First-principles data

DFT (PBEsol) run on monoclinic magnesium zirconium titanium oxide (Mg2ZrTiO6) (C2/m, monoclinic) (remark: without LO-TO splitting) finished: top zone-centre optical mode = 786 cm^-1
HSE06 hybrid DFT run on alpha′-Ag3In (Pm-3m, cubic), uniaxial strain ε = +0.5% along [111] (remark: doubtful: the k-mesh, or the interpolation on it, may be too coarse; without LO-TO splitting) finished: top zone-centre optical mode = 144 cm^-1
HSE06 hybrid DFT run on trigonal scandium hafnium nitride (ScHfN) (P3m1, trigonal) (remark: without LO-TO splitting) finished: top zone-centre optical mode = 511 cm^-1
DFT (PBEsol) run on orthorhombic tin germanide (SnGe) (Imm2, orthorhombic) (remark: without LO-TO splitting) finished: top zone-centre optical mode = 246 cm^-1
PET-OMAD-S (machine-learned potential) run on trigonal NbSi5C6 (P3m1, trigonal) (remark: without LO-TO splitting) finished: top zone-centre optical mode = 873 cm^-1
HSE06 hybrid DFT run on monoclinic tin silicide (SnSi7) (Cm, monoclinic), under biaxial strain of -1.6% in the (001) plane (remark: without LO-TO splitting) finished: top zone-centre optical mode = 529 cm^-1
DFT (PBEsol) run on cubic lanthanum tin oxide (La3SnO) (Pm-3m, cubic) (remark: without LO-TO splitting) finished: top zone-centre optical mode = 363 cm^-1
HSE06 hybrid DFT run on Mg2Zn3Se4Te (R3m), -2.4% uniaxial strain along [1-100] (remark: without LO-TO splitting) finished: top zone-centre optical mode = 339 cm^-1
HSE06 hybrid DFT run on tetragonal NiCu2Al intermetallic (P4/mmm, tetragonal) (remark: without LO-TO splitting) finished: top zone-centre optical mode = 297 cm^-1
SevenNet-l3i5 (machine-learned potential) run on hexagonal Ca3SeC3 (P-6m2, hexagonal), uniaxial strain ε = -0.75% along [0001] (remark: without LO-TO splitting) finished: top zone-centre optical mode = 1754 cm^-1
SG4 run on rhombohedral GaAl5N5As (R3, rhombohedral) (remark: without LO-TO splitting) finished: top zone-centre optical mode = 698 cm^-1
PET-OMAD-S (machine-learned potential) run on tetragonal KMgBN2 (I-4m2, tetragonal) (remark: without LO-TO splitting) finished: top zone-centre optical mode = 1666 cm^-1